DFT results

* initially bare Si(100), with buckled dimers (p(2×2)), then modified (added Br: 10.2 per nm²), recoil ejection of SiBr3 from the surface, kick along the outward normal to the group SiBr3 as a whole, which has 1 Si-Si bond to the surface and whose Si lies 1.15 Å below the highest atom, 1.18 nm² cell at 0 K, one trajectory after a recoil of 2.69 eV: r²SCAN molecular dynamics rise of the SiBr3 (at 39.58 fs) 0.530 Å, rise of the SiBr3 (at 83.3 fs) 1.01 Å, rise of the SiBr3 (at 150.87 fs) 1.51 Å